compound & space group & system & theory & result \\
\hline
hexagonal platinum ditelluride & #186 & - & r2SCAN+rVV10 & calculated Eg (1L) 0.79 eV; calculated minimum direct band gap of the monolayer 1.33 eV; calculated Eg (monolayer, with SOC) 0.40 eV \\
rhombohedral zinc hexafluorostannate & #148 & small electron polaron & r2SCAN meta-GGA & E_trap 0.34 eV; depth of the level below the bottom of the conduction band 2.09 eV; structural distortion energy ΔE_dist 1.75 eV; migration barrier 0.34 eV \\